crystal & symmetry & system & functional & remark & result \\
\hline
amorphous InGaZnO4 & - & O atom (bonded to 2 In, 1 Ga and 1 Zn; 3.20 Å from the defect) at an O vacancy (charge +2; the missing O was bonded to 1 Ga and 3 Zn; nearest metals Zn at 2.1 Å, Zn at 2.6 Å, Zn at 2.7 Å, Ga at 2.9 Å and In at 3.5 Å) & r2SCAN meta-GGA & not checked against measurements; a learned potential made the glass; without the cell's charged background, about 0.2 eV higher per unit of positive charge; with the core hole its sign may differ & O 1s binding energy shift in the initial-state approximation, relative to the O mean in the pristine film 0.56 eV; defect-induced initial-state shift in the O 1s binding energy of the same atom 0.05 eV \\
Ni_2/α-cristobalite SiO$_{2}$(101) with 4.9 single Si–OH groups per nm² & - & most stable configuration found, no reaction with the surface & DFT (PBEsol) & the same calculation in r2SCAN+rVV10 missed its lab check; rests on an intact structure that is metastable against reacting with the surface & per-atom dissociation energy of the supported cluster into isolated adatoms 0.25 eV; energy required to detach a single atom from the cluster onto the bare surface as an isolated adatom 0.50 eV; ΔE per atom relative to bulk metal 3.18 eV; average binding energy per atom of the supported cluster, free-atom reference (positive = bound) 2.28 eV \\
elemental ruthenium (Ru) & P6$_{3}$/mmc & Li$_{\mathrm{Ru}}$ & PBEsol on r²SCAN geometries & not checked against measurements & solution energy of Li relative to bulk Li 1.16 eV \\
hydroxylated monoclinic HfO$_{2}$($\bar{1}$11) with 2.3 terminal and 2.3 bridging OH/nm² & - & reaction (O)2Hf(C5H5)(NMe2)* + H2O → (O)2Hf(C5H5)(OH)* + HNMe2 (co-reactant's ligand exchange; following O-H* + HfCp(NMe2)3 → O-Hf(C5H5)(NMe2)2* + HNMe2 and then O-H* + O-Hf(C5H5)(NMe2)2* → (O)2Hf(C5H5)(NMe2)* + HNMe2; the grafted Hf is bonded to three O of the surface), 1.31 nm² surface cell & r²SCAN+rVV10 & this method missed its lab check on barriers; the barrier may be largely the molecule's release from another site & activation energy from the adsorbed state 0.87 eV; transition state energy with respect to the isolated reactants -0.42 eV; ΔE‡_rev (adsorbed products) 1.45 eV; overall energy barrier including desorption (largest rise from any state to a later one) 1.29 eV \\